DFT results

AbA/BcB/CaC/AbA/BcB/CaC/AbA-stacked 7-layer WS2, stacking order: bottom → top, anions: uppercase
functional: DFT (LDA)
remark: not checked against measurements
in-plane lattice parameter a constrained to the monolayer value: 3.131 Å
electrostatic potential step Δφ across the slab (vacuum above minus below): -475.1 mV
vertical electric polarisation P_2D (upwards taken as positive): -4.207 pC/m

4-layer stack of BN in Ab Ba Ab Ba stacking, stacking order: bottom → top, anions: uppercase
functional: optB86b-vdW
remark: not checked against measurements
in-plane lattice parameter a constrained to the monolayer value: 2.510 Å
binding energy per interface between layers: 25.18 meV/Å^2
electrostatic potential step Δφ across the slab (vacuum above minus below): 0.0 mV
vertical electric polarisation P_2D (upwards taken as positive): 0.000 pC/m